α-cristobalite SiO2 (101) with silanol number αOH = 4.9 nm⁻² (single silanols), C atom (in C9H24HfN3; bonded to 2 H, N and C; one of 3 alike) of the adsorbed product of the step O-H* + Hf(NEtMe)4 → O-Hf(NEtMe)3* + HNEtMe, at a coverage of 0.61/nm²; r2SCAN+rVV10 (remark: the product may have lower forms); length of the C–H bond: 1.10 Å; length of the C–N bond: 1.45 Å; bond length d(C-C): 1.52 Å; height relative to the topmost heavy atom of the surface before adsorption: 2.6 Å